{"compound": "monoclinic MgO5TiZr", "space_group": "Cm, monoclinic", "method": "HSE06 hybrid DFT", "lattice parameter a [Å]": 10.08, "b [Å]": 3.823, "c-axis lattice parameter [Å]": 10.23}
{"compound": "rhombohedral AgScSe2", "space_group": "R3m, rhombohedral", "system": "neutral vacant Sc site (Va_Sc), 28-atom cell", "method": "r2SCAN meta-GGA", "average displacement of first-nearest-neighbor atoms away from the defect site [Å]": -0.020, "maximum host-atom displacement [Å]": 0.289}